First-principles data

[PET-OMat-S (machine-learned potential)] VTiHfN₃ [P3m1], (101̄0) in-plane biaxial strain of +0.8%: volume = 10 Å³/atom
[PET-OMat-S (machine-learned potential)] Ti₃Ca₂BaO₉ [Cmmm], +1.5% (100) biaxial strain, out-of-plane dimension fixed: energy relative to the unstrained cell = 6.641 meV/atom, mean in-plane stress, positive in tension = 5.598 GPa